Computed values

Compound, Case, Theory, Remark, Result
"edge-site SiF2-Si bond of a Si10 cluster model of H-terminated Si(100), oxidized in water by H2O2 + F⁻", "3 more H2O in the explicit shell, preassociated etchant at 1 mol/L, alternative to the lowest route, oxidation via several elementary steps", LC-ωPBE-D3(BJ)/SMD//B3LYP-D4, this method missed its lab check; the vibrations don't confirm a saddle, largest free energy barrier at 25 °C measured from the reactants or any preceding minimum 93.8 kJ mol⁻¹
aqueous H2O2–HCl oxidation of the Si–H bond of Si(GeH3)3–H as a molecular model of SiGe, "concerted oxidation pathway, 3 extra explicit waters, 1 mol L⁻¹ pre-associated etchant", ωB97M-V/C-PCM//B3LYP-D4, "this method missed its lab check; probably too high, as this functional overestimates saddles with a long O-O bond", largest free energy barrier at 25 °C measured from the reactants or any preceding minimum 140.1 kJ mol⁻¹; log10 of the reaction rate per bond in 1/s from the Eyring equation at 25 °C with the preassociated etchant complex at 1 M -11.8
the aqueous cleavage of the In-P bond of In(OH)2(H2O)-PH2 (a cluster model of InP) by acid hydrolysis with H3O⁺, "6 further explicit waters, etchant at 1 mol/L, hydrolysis", LC-ωPBE-D3(BJ)/SMD//B3LYP-D4, "this method missed its lab check; the metal has fewer neighbors than in many solids, so may react far more easily than its film; the metal may hold too few waters; ωB97M-V's barriers on metals are below measured ones", largest free energy barrier at 25 °C measured from the reactants or any preceding minimum 65.0 kJ mol⁻¹; common logarithm of the transition-state theory (TST) rate per bond per second in 1 molar etchant at 25 °C 1.4
Si-Si oxidation in SiF3-SiH3 (Si cluster model) by aqueous H2O2 + NH3, "3 more H2O in the explicit shell, preassociated etchant at 1 mol/L, alternative to the lowest route, oxidation via several elementary steps", ωB97M-V/C-PCM//B3LYP-D4, this method missed its lab check, largest free energy barrier at 25 °C measured from the reactants or any preceding minimum 40.7 kJ mol⁻¹
HF2⁻-mediated Ti–O bond breaking with NH4⁺ participation in the TiO2 model compound Ti(OH)3-OTi(OH)3 in water, "etchant conc. 1 M, its parts pre-associated, 3 added explicit waters, alternate to the lowest path located, metal takes up the entering group first", r²SCAN-D4/SMD//B3LYP-D4, "this method missed its lab check; the metal has fewer neighbors than in many solids, so may react far more easily than its film; the metal may hold too few waters; ωB97M-V's barriers on metals are below measured ones; forms with a further bridge, which can be much lower, were left out", largest free energy barrier at 25 °C measured from the reactants or any preceding minimum 57.9 kJ mol⁻¹
splitting of Ga(OH)F(H2O)-OGa(OH)2(H2O) (Ga2O3 model cluster) at the Ga–O bond by H2O2 (its O–O bond remaining unbroken) under aqueous conditions, "3 additional explicit water molecules, 1 M etchant, pathway in which the metal first binds the incoming group", ωB97M-V/SMD//B3LYP-D4, "this method missed its lab check; the metal has fewer neighbors than in many solids, so may react far more easily than its film; the metal may hold too few waters; ωB97M-V's barriers on metals are below measured ones; forms with a further bridge, which can be much lower, were left out", largest free energy barrier at 25 °C measured from the reactants or any preceding minimum 40.5 kJ mol⁻¹; common logarithm of the transition-state theory (TST) rate per bond per second in 1 molar etchant at 25 °C 5.7
F⁻-mediated splitting of Si(OH)2F-OSiH3 (SiO2 model cluster) at its Si–O bond under aqueous conditions, "1 M etchant, 2 more waters treated explicitly, associative channel", ωB97M-V/C-PCM//B3LYP-D4, this method missed its lab check, largest free energy barrier at 25 °C measured from the reactants or any preceding minimum 54.9 kJ mol⁻¹; common logarithm of the transition-state theory (TST) rate per bond per second in 1 molar etchant at 25 °C 3.2
Si-Si bond cleavage in SiH2(SiH3)-SiH3 (a cluster model of silicon) by OH⁻ in aqueous solution, "1 M etchant, 2 more waters treated explicitly, associative channel", DLPNO-CCSD(T)/CBS//B3LYP-D4 plus ωB97M-V/SMD solvation, this method missed its lab check, largest free energy barrier at 25 °C measured from the reactants or any preceding minimum 43.8 kJ mol⁻¹; common logarithm of the transition-state theory (TST) rate per bond per second in 1 molar etchant at 25 °C 5.1